## W3Co2Ni in P-3m1
PW91 results
theoretical band gap: 0.0 eV